DFT results

According to r²SCAN, an In atom (bonded to 6 O; 3.57 Å from the defect) at an O vacancy (charge 0; the missing O was bonded to 2 In and 1 Ga; nearest metals Ga at 1.6 Å, In at 1.8 Å, In at 2.4 Å, Ga at 3.3 Å and Zn at 3.4 Å) in amorphous InGaZnO4 (cooled at 3 K/ps) (remark: such values missed their lab check, which had only other elements; a learned potential made the glass) has a nuclear quadrupole interaction constant C_Q(¹¹⁵In) of 196 MHz and an electric field gradient asymmetry parameter of 0.51.